* triclinic CaBaAs2O7 in P-1: r²SCAN n-type DOS effective mass 0.51 m_0, conduction-band effective DOS at 300 K 9e+18 per cm³, splitting between the lowest and second-lowest conduction bands 1.27 eV, effective mass (holes) 8.7 m_0, density-of-states mass md* for holes 10 m_0, 300 K effective density of valence-band states NV 8.4e+20 per cm³
* Y6CrO12 in R-3: r²SCAN bulk modulus B0 155 GPa
* tetragonal Pt9Pd2Cr in P4/mmm: r²SCAN logarithmic volume derivative of the magnetic moment 0.95, bulk modulus of elasticity 245 GPa
* tetragonal ReAc2O5 in I4/m: HSE calculated minimum direct energy gap 2.23 eV, calculated Eg (with SOC) 2.06 eV, calculated minimum vertical band gap in the presence of SOC 2.06 eV
* monoclinic PuK2Rb3O6 in C2/m: r²SCAN shifted to the HSE06 gap photon energy hν at the 1 per micron onset of direct absorption 3.58 eV, calculated onset energy in excess of the band gap Eg 0.05 eV, photon energy hν at the 10 per micron onset of direct absorption 3.63 eV, direct absorption coefficient at 589 nm 0.00 per μm, ideal PCE at 0.5 μm absorber thickness (direct transitions only) 1.0 %
* ZnSeO3 in P21/c: r²SCAN elastic stiffness C44 25.8 GPa, elastic stiffness C55 38.4 GPa, elastic stiffness C66 24.6 GPa, elastic stiffness C15 29.7 GPa, elastic stiffness C25 2.9 GPa, elastic stiffness C35 19.6 GPa
* Pd6InSb in P-6m2: r²SCAN closest Pd–Pd contact distance 2.82 angstrom, distance between the nearest palladium and antimony atoms 2.82 angstrom, distance between the nearest palladium and indium atoms 2.83 angstrom
* hexagonal Au2Mg3Sr in P6/mmm: r²SCAN shear modulus G 23.5 GPa, E 61.8 GPa, transverse contraction ratio 0.32, calculated density 6.63 g/cm³, bulk modulus of elasticity 55.4 GPa, A^U 0.18